Computed values

CsK3Pt2C4 (space group P3m1) / r2SCAN (remark: doubtful: it includes the strain energy of another functional's geometry) / energy of mixing from Cs2PtC2 and K2PtC2 in the P-3m1 structure: 21.66 meV/atom